Calculated properties

Within r²SCAN + harmonic transition-state theory, non-defect O atom near the interface of a-InGaZnO4 with an a-Al2O3 overlayer (1.2 Å into the amorphous Al2O3 from interface 1, total charge +1, reaction: O-H → H on another O, sought towards the channel's middle) (remark: one path at one site in one model; only H's modes are counted; no tunnelling; not checked against measurements) is found to have a kinetic isotope effect on the forward rate, hydrogen over deuterium (at 125 °C) of 3.4 and a kinetic isotope effect on the forward rate, hydrogen over deuterium (at 400 °C) of 2.2.

Within rev-vdW-DF2 on r²SCAN+rVV10 geometries, one zirconium atom on a free-standing graphene sheet with a double-vacancy defect (remark: the same calculation in r2SCAN+rVV10 missed its lab check) is found to have a binding energy (at its deepest site, against the free atom, positive if bound) of 7.94 eV, an energy relative to the free atom (at the transition state for passing through) of -5.59 eV, an energy relative to an adatom on the pristine sheet (at its deepest site) of -5.78 eV and an energy relative to an adatom on the pristine sheet (at the transition state for passing through) of -3.44 eV.

Within PBE0-D3(BJ), the gas-phase reaction ZnCl(SH) → ZnCl + SH is found to have a Zn-S distance to the leaving ligand in the reactant of 2.135 Å, a total Wiberg-Mayer bond order to the leaving ligand of 0.63, a relaxed force constant of the bond that breaks of 228 N/m, a Bader charge on the leaving ligand in the reactant of -0.41 e and an electronic dissociation energy to unrelaxed fragments of 351 kJ/mol.

Within harmonic transition-state theory on optB88-vdW//rev-vdW-DF2, CH3N(CH3)CH2C(CH2)O(a) → CH3N(CH2)CH2C(CH2)O(a) + H(a) on the Cu(111) facet (remark: the same calculation in rev-vdW-DF2 missed its lab check on barriers) is found to have a log10 of the forward rate constant in s⁻¹ (200 °C) of 2.3, a log10 of the forward rate constant in s⁻¹ (300 °C) of 4.4, a log10 of the forward rate constant in s⁻¹ (400 °C) of 5.8 and a log10 of the backward rate constant in s⁻¹ (300 °C, per site at unit coverages) of 10.8.

the gas-phase DEA process e⁻ + Ge(NH2) → Ge + NH2⁻ was studied in B2GP-PLYP-D3(BJ)//ωB97X-D3(BJ) (remark: not checked against measurements; an atom's spin-orbit lowering may be too small), where its thermochemical threshold energy at 0 K equals 3.00 eV.

AlClI2 on Al-terminated θ-CuAl2(001) was studied in detailed balance with unit sticking on optB88-vdW//rev-vdW-DF2 (remark: the same calculation in rev-vdW-DF2 missed its lab check on binding energies), where its log10 of the desorption rate constant in s⁻¹ (200 °C) equals -5.6, its log10 of the desorption rate constant in s⁻¹ (300 °C) equals -1.7 and its log10 of the desorption rate constant in s⁻¹ (400 °C) equals 1.0.

An O atom (bonded to 2 In and 2 Zn; 3.08 Å from the defect) at an O vacancy holding one H (charge -1; as H on metal; the missing O was bonded to 2 Ga and 2 Zn; nearest metals Zn at 1.3 Å, Zn at 1.6 Å, Ga at 2.3 Å, In at 2.8 Å and Ga at 3.2 Å) in amorphous InGaZnO4 (cooled at 3 K/ps) was studied in r2SCAN (remark: not checked against measurements; a learned potential made the glass; it may ionize in a larger cell; metals trap two of the electrons, and in HSE06 such forms are almost never as stable as charge +1; without the cell's charged background, about 0.2 eV higher per unit of positive charge; with the core hole its sign may differ), where its initial-state O 1s binding-energy shift (relative to its element's mean in the defect-free film) equals 0.04 eV and its initial-state O 1s binding-energy shift (relative to the same atom without the defect) equals -0.26 eV.

The removal of one surface atom as SiF2(g) on (2×1)-reconstructed Si(100) carrying one H on every dimer atom and 2.5 adsorbed HF/nm² (1.18 nm² surface cell) was studied in HSE06//r²SCAN+rVV10 (remark: not checked against measurements; a rebuilt layer, which a real surface needn't reach; an upper bound), where its removal energy (at the easiest site found, with any ligands taken from the surface) equals 1.74 eV.

Within r²SCAN+rVV10, Na/Al co-substituted wurtzite ZnO with cation-site fractions of 16.7% Na and 16.7% Al (cell and ions relaxed to zero stress, one Zn32Na8Al8O48 SQS cell, single ferroelectric domain) (remark: not checked against measurements) is found to have an elastic constant C11 of 175 GPa, an elastic constant C12 of 103 GPa, an elastic constant C13 of 91 GPa, an elastic constant C33 of 164 GPa and an elastic constant C44 of 36 GPa.

Within detailed balance with unit sticking on optB88-vdW//rev-vdW-DF2, cyclo-[CH(SiH3)CHCHCHCH] on Si-terminated NiSi2(111) (remark: the same calculation in rev-vdW-DF2 missed its lab check on binding energies) is found to have a log10 of the desorption rate constant in s⁻¹ (200 °C) of 4.4, a log10 of the desorption rate constant in s⁻¹ (300 °C) of 6.8 and a log10 of the desorption rate constant in s⁻¹ (400 °C) of 8.4.

The etch step (*N)2(*NH)Si(NH2) + HF(g) → (*N)2(*NH)SiF + NH3(g) (HF replacing NH2) on a-Si3N4 (NH2 areal density = 4.3 nm⁻², NH areal density = 4.3 nm⁻²) (Si site with initial Si-N bond lengths of 1.71, 1.71, 1.81 and 1.85 Å, cleavage of the 1.71 Å bond, 1.16 nm² surface cell) was studied in transition-state theory on RPBE//r²SCAN+rVV10 (remark: r2SCAN+rVV10 missed its lab check on barriers; its edge-sharing tetrahedra may be unusually reactive; one patch of a glass that a learned potential made; one site of one small amorphous model; other bonds change too; the surface is metastable, as it has a lower form), where its log10 of the rate of crossing the barrier in s⁻¹ (from the gas at 1 Torr, per free site, 25 °C) equals -8.0, its log10 of the rate of crossing the barrier in s⁻¹ (from the gas at 1 Torr, per free site, 250 °C) equals -3.7 and its log10 of the rate of crossing the barrier in s⁻¹ (from the gas at 1 Torr, per free site, 600 °C) equals -1.4.

Mo in place of one Si atom 4.9 Å below the Ni/Si-terminated NiSi(111) surface (axes b < a < c) was studied in BEEF-vdW on rescaled rev-vdW-DF2 geometries (remark: the same calculation in rev-vdW-DF2 missed its lab check on pure metals), where its substitution energy (Mo taken from solid Mo, Si returned to solid Si) equals 2.46 eV.

H* + TaF5* → HF* + TaF4* on Si-terminated TaSi2(10-12) was studied in rev-vdW-DF2 (remark: this method puts whole depositions too far uphill), where its reaction energy (each species adsorbed separately) equals 0.95 eV.

Within r²SCAN+rVV10, Bi on S's site in free-standing monolayer 2H-MoS2 (remark: not checked against measurements) is found to have a formation energy when neutral (from solid Bi and α-S) of 2.60 eV.

the reaction Ru(PhEt)(chd)* + O* → Ru(cyclo[CH2CHCHCHCHCH])(PhEt)* + OH* on Ru(0001) precovered with 7.5 O per nm² (1.59 nm² cell, PhEt: ethylbenzene, chd: 1,3-cyclohexadiene) was studied in harmonic transition-state theory on r²SCAN+rVV10//rev-vdW-DF2 (remark: the same calculation in rev-vdW-DF2 missed its lab check on clean surfaces' barriers; may be too fast, as any rise to the separated fragments isn't counted), where its log10 of the forward rate constant in s⁻¹ (200 °C, per site at unit coverages) equals 1.9, its log10 of the forward rate constant in s⁻¹ (300 °C, per site at unit coverages) equals 3.9 and its log10 of the forward rate constant in s⁻¹ (400 °C, per site at unit coverages) equals 5.3.

Within rev-vdW-DF2, the W(CH3)4 adsorbate on W(110) is found to have a net Bader charge on the adsorbate of -1.01 e, a work function change on adsorption (one adsorbate per 1.14 nm²) of -0.85 eV and a highest harmonic wavenumber of the adsorbate of 3022 cm-1.